Task: estimate the r2SCAN+rVV10 result for polar orthorhombic (Pca21) HfO2 with Sr on 3.12% of the cation sites, compensating vacancies on 1.56% of the O sites and uncompensated vacancies on 3.12% of the O sites (stress-free, one quasi-random Hf31SrO61 cell).
Answer: effective coordination number of strontium 6.1, average bond distance of Sr to its bonded neighbors 2.433 Å, effective coordination number of hafnium 6.4, average bond distance of Hf to its bonded neighbors 2.125 Å, effective coordination number of oxygen 3.4 and average bond distance of O to its bonded neighbors 2.127 Å